Simulation summary

* RhZnAl2 (space group P-3m1): r²SCAN mean atomic volume 15.0 Å3/atom
* C$_{4}$Hf$_{9}$N$_{6}$ (space group C2/c): r²SCAN mean atomic volume 12.5 Å3/atom